Within DFT (PBEsol), zinc-blende CdTe [F-43m] (remark: doubtful) is found to have a static dielectric constant ε<sub>0</sub> of 12.4. In experiments on CdTe (F-43m), the static permittivity is 10.2 (zincblende, 300 K).